| Compound | Symmetry | System | Method | Remark | Result |
|---|---|---|---|---|---|
| rhombohedral LaGaO₃ | R-3c | neutral V_{Ga} defect, 30-atom supercell | DFT-r2SCAN | - | total magnetic moment per cell 3 Bohr magnetons; largest single-site spin moment (m_max) 0.395 Bohr magnetons |
| rhombohedral Mg₄NiCu₂ | R-3m | - | HISS | - | near-Fermi-level density of states (DOS, window half-width ≈ 0.2 eV) 0.337 states/eV per atom |
| LiNbOsSn | F-43m | (110) surface, 11.1 Å film | rev-vdW-DF2 | - | work function Φ 4.1 eV |
| NiCu3 | I4/mmm | (100) surface, 7.1 Å film | r2SCAN+rVV10 | - | work function Φ 4.7 eV |
| monoclinic Sr₂AlGeP | P2₁/m | (010) surface, 4.2 Å thick film | r2SCAN+SOC | doubtful: it includes the strain energy of another functional's geometry | surface energy per unit area 0.6 J/m2 |
| triclinic Co₄Pt₅Ni₄ | P-1 | Ru_{Co} defect, site fraction 1/8 | DFT-r2SCAN | - | near-Fermi-level density of states (DOS, window half-width ≈ 0.4 eV) 0.865 states/eV per atom; spin polarization ratio near the Fermi energy -52.80 %; total magnetic moment per cell 25.32 Bohr magnetons; largest single-site spin moment (m_max) 2.113 Bohr magnetons |
| TiWMoAl | F-43m | (110) surface, 6.6 Å film | r2SCAN+SOC | - | calculated band gap E_g 0.0 eV |
| Y2Rh3PdIn2 | P3m1 | - | HISS | - | near-Fermi-level density of states (DOS, window half-width ≈ 0.4 eV) 0.423 states/eV per atom |
| monoclinic Ga₂SSeTe | Cm | - | DFT-HSE06 | - | calculated widest DOS gap near the Fermi level E_F 1.491 eV; calculated energy separation between the highest filled and lowest empty states 1.491 eV |
| tetragonal CaMg₁₄Zr | P4/mmm | neutral Zr_{Mg} defect (site 1 of 5), 32-atom supercell | r2SCAN-L | - | near-Fermi-level density of states (DOS, window half-width ≈ 0.4 eV) 0.620 states/eV per atom |
| monoclinic CuIrCl₆ | C2/m | neutral V_{Ir} defect, 32-atom supercell | rVV10 | - | near-Fermi-level density of states (DOS, window half-width ≈ 0.4 eV) 0.869 states/eV per atom; spin polarization ratio near the Fermi energy -28.42 %; total magnetic moment per cell 6.297 Bohr magnetons; largest single-site spin moment (m_max) 0.567 Bohr magnetons |
| monoclinic La₂YIn₃Te₆ | C2/m | - | DFT-HSE06 | - | heat of formation -1.2 eV/atom |